Simulation summary

r2SCAN gives ScV$_4$Ru$_5$ (space group P4/mmm, tetragonal) a n(Sc 3d) per atom summed over filled states of 1.9, a centroid of the occupied Sc 3d PDOS (E$_F$ = 0) of -2.62 eV, a n(V 3d) per atom summed over filled states of 3.8, a centroid of the occupied V 3d PDOS (E$_F$ = 0) of -2.81 eV, a n(Ru 4d) per atom summed over filled states of 7.3 and a centroid of the occupied Ru 4d PDOS (E$_F$ = 0) of -3.38 eV. r2SCAN gives CuTi$_6$N$_4$ (space group Cmcm, orthorhombic) a n(Cu 3d) per atom summed over filled states of 9.6, a centroid of the occupied Cu 3d PDOS (E$_F$ = 0) of -3.76 eV, a n(Ti 3d) per atom summed over filled states of 2.7, a centroid of the occupied Ti 3d PDOS (E$_F$ = 0) of -2.91 eV, a n(N 2p) per atom summed over filled states of 4.2 and a centroid of the occupied N 2p PDOS (E$_F$ = 0) of -5.46 eV. r2SCAN gives La$_2$Ru$_2$Ge$_2$B (space group C2/m, monoclinic) a ΔH$_f$ of -0.8 eV/atom. r2SCAN gives Y2Co3Ge5 (space group Ibam) a mean atomic volume of 16 A^3/atom. r2SCAN predicts that La2Ni3Si5 (space group Ibam) has a ΔH$_f$ of -0.8 eV/atom. r2SCAN+rVV10 predicts that Cu2AuGeTe4 (space group I-42m) has a ΔH$_f$ of -0.1 eV/atom. r2SCAN predicts that Sr2Pt4Ge3As (space group P-4m2) has a ΔH$_f$ of -0.8 eV/atom. r2SCAN predicts that YGe$_2$TaO$_8$ (space group I$\bar{4}$m2, tetragonal) has a ΔH$_f$ of -2.6 eV/atom. r2SCAN gives FeTa2Se4 (space group C2/m) a magnetic moment of 0.0 μB/atom. HSE06 predicts that KSbTeO$_6$ (space group P312, trigonal) has a theoretical E$_g$^dir of 4.76 eV, a theoretical E$_g$^SOC of 4.61 eV and a theoretical direct gap E$_g$,dir with spin-orbit coupling included of 4.76 eV. r2SCAN gives SrCa$_2$ (space group Cmcm, orthorhombic) a ΔH$_f$ of 0.0 eV/atom. r2SCAN + spin-orbit coupling predicts that FrNaPo (space group P4/nmm, tetragonal) has a magnitude of the valence-band spin splitting of 0.00 meV, a spin-splitting coefficient α$_{VB}$ of 0.00 eV Å, a CB spin splitting of 0.00 meV and a conduction-band spin-splitting constant α of 0.00 eV Å.